First-principles data

Calculations on Ti3VMoC5 (Cm) with PET-OMAD-S (machine-learned potential) yield a cell volume per atom of 9.7 Å^3/atom.